Computed values

Q: What does vdW-DF3-opt1 give for rhombohedral IrSr₂Ge [#160] (remark: doubtful: it includes the strain energy of another functional's geometry)?
A: The energy of formation is -0.50 eV/atom.